{"compound": "BN (boron nitride)", "space_group": "No. 216", "system": "C_{N}-Si_{B} complex, q = +1, S = 1/2, approximately C_3v symmetry", "method": "HSE06 hybrid DFT", "remark": "probably depends on the cell's size", "total spin population on the B atoms [electrons]": 0.03, "total spin population on the C atoms [electrons]": 0.26, "total spin population on the N atoms [electrons]": 0.65, "total spin population on the Si atoms [electrons]": 0.06}